| Compound | Space group | System | experiment | Theory | Remark | Electron affinity χ [eV] |
|---|---|---|---|---|---|---|
| ZrCa6Se8(210) | Fm-3m | top layer Se, then 2 Ca (out of Ca4Se2), Se, ZrSe2 (out of Ca2ZrSe2) and Se, from the bulk band edges | - | r2SCAN+rVV10 | - | 3.35 |
| CdCl2-type nickel iodide(0001) | - | top layer I, then Ni, from the bulk band edges | - | r2SCAN+U+rVV10 | - | 4.43 |
| monoclinic praseodymium scandium borate(11-1) | - | top layer O, then 2 O, from the bulk band edges | - | r2SCAN | 4f levels left out | 1.97 |
| Pd3Na2O4(011) | Immm | top layer half a layer of Pd, then O, from the bulk band edges | - | r2SCAN | - | 3.47 |
| CrIn3F6(01-12) | R-3 | top layer In, then F, from the bulk band edges | - | r2SCAN+U | - | 3.32 |
| barium chromate(V) | C2 | (001) slab, top layer Ba, then 3 O, from the bulk band edges | - | HSE06 | - | 1.28 |
| TeO3 | R-3c | (11-20) surface, ending in 2 O over O, from the bulk band edges | - | HSE06 | - | 8.41 |
| sulvanite (VCu3S4) | - | (111) slab, top layer 3 Cu, then S, from the bulk band edges | - | HSE06 | - | 4.73 |
| double perovskite Ca2FeOsO6 | P21/c | (010) surface, ending in half a plane of O over half a plane of O, Ca, O, FeOs, O, Ca, 2 O, 2 O and Ca, from the bulk band edges | - | r2SCAN+U | - | 4.10 |
| Mo2Cu3O9(010) | P-1 | top layer O, then O and Mo, from the bulk band edges | - | HSE06 | - | 5.60 |
| K2U3O8(IO3)4 | P-1 | (001) surface, ending in OI (out of O3I) over 2 O (out of O3I) and I, from the bulk band edges | - | r2SCAN | - | 3.40 |
| hafnium trisulfide(010) | Cmcm | top layer 2 S, then Hf, from the bulk band edges | - | HSE06 | - | 4.61 |
| Cu2In2Se3S | C2 | (20-1) surface, ending in Se over In, from the bulk band edges | - | r2SCAN | - | 4.95 |
| Cu2MgSiSe4 | Pmn21 | (120) surface, ending in CuSe over MgSe and Se, from the bulk band edges | - | r2SCAN | - | 3.62 |
| BaCu2SnSe4 | Ama2 | (011) surface, ending in Se over Ba2Se2, from the bulk band edges | - | HSE06 | - | 3.22 |
| CsH3P2O6(010) | P-1 | top layer half a layer of H2O2, then Cs (out of CsH) and O, from the bulk band edges | - | r2SCAN | - | -0.66 |
| ordered CdSn0.5Ge0.5P2(001) | I-4 | top layer half a layer of P, then CdGe, from the bulk band edges | - | r2SCAN | - | 4.50 |
| Cd2MgSe3(010) | Imm2 | top layer CdSe, then MgSe, from the bulk band edges | - | HSE06 | - | 4.48 |
| CsPO2S | P-1 | (100) surface, ending in O over CsS, from the bulk band edges | - | HSE06 | - | 1.03 |
| Mn3Rb2O4(20-1) | C2/c | top layer O, then MnO, from the bulk band edges | - | HSE06 | - | 1.12 |
| Ti2Si2O7(001) | C2/m | top layer O, then Si, from the bulk band edges | - | HSE06 | - | 7.44 |
| SnMgCu2Te4(001) | I-42m | top layer half a layer of Cu, then 2 Te, from the bulk band edges | - | HSE06 | - | 4.18 |
| C2H6N4O4PRb(110) | Fdd2 | top layer H, then O (out of O2H2), N, C (out of CH), H, H (out of CH), H, ON, OH2 (out of O2H2), 2 N and O, from the bulk band edges | - | HSE06 | - | 0.54 |
| BaTiO3 | P63/mmc | (11-20) surface, ending in half a plane of O over O, from the bulk band edges | BaTiO3 (phase not stated): electron affinity = 3.82 eV (conduction band minimum relative to vacuum) | HSE06 | - | 3.46 |